Ru monomer at a B step, the kind with triangular microfacets, on Ru(0001) by RPBE (remark: the same calculation in r2SCAN+rVV10 missed its lab check on barriers; functionals disagree on its spin) => hopping barrier on the upper terrace 0.570 eV, hopping barrier along the step's foot 0.581 eV, barrier for descending the step by a hop, from its upper edge 0.507 eV, Ehrlich-Schwoebel barrier by a hop (descent saddle less terrace saddle) 0.177 eV, barrier for descending the step by exchange, from its upper edge 0.568 eV, Ehrlich-Schwoebel barrier by exchange (descent saddle less terrace saddle) 0.238 eV
single Mn atom adsorbed at the B step edge (triangular microfacet) of Cu(111) by RPBE (remark: the same calculation in r2SCAN+rVV10 missed its lab check on barriers) => hopping barrier on the upper terrace 0.025 eV, hopping barrier along the step's foot 0.200 eV, barrier for descending the step by a hop, from its upper edge 0.456 eV, Ehrlich-Schwoebel barrier by a hop (descent saddle less terrace saddle) 0.428 eV, barrier for descending the step by exchange, from its upper edge 0.141 eV, Ehrlich-Schwoebel barrier by exchange (descent saddle less terrace saddle) 0.114 eV
a single Rh adatom at a B step (with a triangular microfacet), with Cu in every second site of its edge, of Rh(111) by RPBE (remark: the same calculation in r2SCAN+rVV10 missed its lab check on barriers; the adatom is metastable, as it's lower once it enters or rearranges the surface; the added element's arrangement is assumed) => hopping barrier on the upper terrace 0.191 eV, hopping barrier along the step's foot 0.558 eV, barrier for descending the step by a hop, from its upper edge 0.902 eV, Ehrlich-Schwoebel barrier by a hop (descent saddle less terrace saddle) 0.667 eV, barrier for descending the step by exchange, from its upper edge 0.156 eV, Ehrlich-Schwoebel barrier by exchange (descent saddle less terrace saddle) -0.079 eV
isolated Ir adatom at an Ru-alloyed A-type step edge on Ir(111) (Ru in alternate edge sites) by r2SCAN+rVV10 (remark: this method missed its lab check on barriers; the slab's magnetism may be an artefact; the added element's arrangement is assumed) => hopping barrier on the upper terrace 0.409 eV, hopping barrier along the step's foot 1.280 eV, barrier for descending the step by a hop, from its upper edge 0.510 eV, Ehrlich-Schwoebel barrier by a hop (descent saddle less terrace saddle) -0.198 eV, barrier for descending the step by exchange, from its upper edge 0.186 eV, Ehrlich-Schwoebel barrier by exchange (descent saddle less terrace saddle) -0.522 eV
a single Cu adatom at a close-packed step of Mo(110) by r2SCAN+rVV10 (remark: this method missed its lab check on barriers; the slab's magnetism may be an artefact) => hopping barrier on the upper terrace 0.257 eV, hopping barrier along the step's foot 0.382 eV, barrier for descending the step by a hop, from its upper edge 0.562 eV, Ehrlich-Schwoebel barrier by a hop (descent saddle less terrace saddle) 0.415 eV, barrier for descending the step by exchange, from its upper edge 1.050 eV, Ehrlich-Schwoebel barrier by exchange (descent saddle less terrace saddle) 0.903 eV
Ru monomer at an A step (square microfacet) on Co(0001) by RPBE (remark: the same calculation in r2SCAN+rVV10 missed its lab check on barriers) => hopping barrier on the upper terrace 0.092 eV, hopping barrier along the step's foot 0.347 eV, barrier for descending the step by a hop, from its upper edge 0.740 eV, Ehrlich-Schwoebel barrier by a hop (descent saddle less terrace saddle) 0.795 eV, barrier for descending the step by exchange, from its upper edge 0.149 eV, Ehrlich-Schwoebel barrier by exchange (descent saddle less terrace saddle) 0.204 eV
Au monomer at an A step (square microfacet) on Al(111) by RPBE (remark: the same calculation in r2SCAN+rVV10 missed its lab check on barriers) => hopping barrier on the upper terrace 0.139 eV, hopping barrier along the step's foot 0.395 eV, barrier for descending the step by a hop, from its upper edge 0.153 eV, Ehrlich-Schwoebel barrier by a hop (descent saddle less terrace saddle) -0.044 eV, barrier for descending the step by exchange, from its upper edge 0.036 eV, Ehrlich-Schwoebel barrier by exchange (descent saddle less terrace saddle) -0.161 eV
a single Ag adatom at an A step (with a square microfacet) of Ag(111) by GGA-PBEsol (remark: the same calculation in r2SCAN+rVV10 missed its lab check on barriers) => hopping barrier on the upper terrace 0.070 eV, hopping barrier along the step's foot 0.311 eV, barrier for descending the step by a hop, from its upper edge 0.475 eV, Ehrlich-Schwoebel barrier by a hop (descent saddle less terrace saddle) 0.404 eV, barrier for descending the step by exchange, from its upper edge 0.399 eV, Ehrlich-Schwoebel barrier by exchange (descent saddle less terrace saddle) 0.328 eV
single Co atom adsorbed at the B step edge (triangular microfacet) of Pt(111) by r2SCAN+rVV10 (remark: this method missed its lab check on barriers; the slab's magnetism may be an artefact) => hopping barrier on the upper terrace 0.208 eV, hopping barrier along the step's foot 0.358 eV, barrier for descending the step by a hop, from its upper edge 0.500 eV, Ehrlich-Schwoebel barrier by a hop (descent saddle less terrace saddle) 0.372 eV, barrier for descending the step by exchange, from its upper edge 0.435 eV, Ehrlich-Schwoebel barrier by exchange (descent saddle less terrace saddle) 0.307 eV